Formula; Space group; System; Functional; Remark; Result; experiment
AlNaCs2F6; Fm-3m, #225; -; LDA; doubtful; hole effective mass (harmonic mean over directions) 2.938 mₑ; -
Al4SbAs3; Pmm2, #25; -; GGA-PBEsol; doubtful; hole effective mass (harmonic mean over directions) 0.359 mₑ; -
Sc2SeTe2; R3m, #160; -; revPBE; -; hole effective mass (harmonic mean over directions) 0.260 mₑ; -
titanium orthosilicate (TiSiO4); I-4, #82; -; optB88-vdW; doubtful: it relaxed to a cell whose proportions differ from the given one's by over 8%; "hole effective mass (harmonic mean over directions) 3.211 mₑ; Voigt–Reuss–Hill shear modulus 9.89 GPa; isotropic Young's modulus in the Voigt–Reuss–Hill (VRH) scheme 23.59 GPa; elastic tensor component C11 34.22 GPa; elastic tensor component C12 -13.28 GPa"; -
SnCdO2; P4/nmm, #129; external pressure of 1.5 GPa; LDA; -; hole effective mass (harmonic mean over directions) 0.840 mₑ; -
Te3MoO12; P4, #75; in the W3MoO12 lattice; GGA-PBEsol; doubtful; hole effective mass (harmonic mean over directions) 1.729 mₑ; -
manganese metatitanate-I; -; -; LDA; -; "hole effective mass (harmonic mean over directions) 2.549 mₑ; largest local magnetic moment (spin contribution) 4.571 μB"; ordered moment = 4.55 μB (trigonal, for Mn, 4.2 K)
Cd4TeS3; P-43m; +0.8% uniaxial strain along [111]; LDA; -; "hole effective mass (harmonic mean over directions) 0.171 mₑ; E_strained − E_unstrained 0.340 meV/atom; uniaxial stress (tension positive) 0.517 GPa"; -